Computed values

Crystal & Symmetry & Functional & Remark & Calculated band gap [eV] \\
\hline
vanadium beryllium boride (V2BeB2) & Immm & r2SCAN & - & 0.00 \\
intermetallic SrCaCu & Pnma & PBE & - & 0.00 \\
BeHF & Cmc2_1 & r2SCAN+rVV10 & - & 5.96 \\
SrFe2(SeO3)4 & P2/m & r2SCAN+U & - & 2.62 \\
titanium vanadium carbide (Ti2VC2) & Cm & r2SCAN & - & 0.00 \\
Tl2HgTe4 & I-4 & HSE06 & - & 0.42 \\
samarium palladium germanide (SmPd5Ge) & P4/mmm & PBE & 4f levels left out & 0.00 \\
HgCdSiTe4 & I-4 & HSE06 & - & 1.35 \\